Computed values

| Compound | Space group | System | Method | Result |
|---|---|---|---|---|
| intermetallic LaScAl₄ | F-43m, no. 216 | point defect Zr_La, doped with 25% zirconium | DFT-PBEsol | density of states within about 0.4 eV of the Fermi level 0.581 states/eV per atom |
| intermetallic TaNb₃Fe₁₂ | Im-3m, no. 229 | - | OFR2 | density of states within about 0.4 eV of the Fermi level 0.974 states/eV per atom; spin polarisation near the Fermi level -31.19 %; largest spin moment on one atom 1.122 μB |
| intermetallic Zr₃Pt₅ | P4/mmm, no. 123 | - | HISS | density of states within about 0.4 eV of the Fermi level 0.317 states/eV per atom |
| intermetallic Y₃Cu₇Zn₂ | C2/m, no. 12 | point defect Zr_Y (16-fold site), sublattice concentration 1/9 | vdW-DF3-opt1 | density of states within about 0.4 eV of the Fermi level 0.619 states/eV per atom |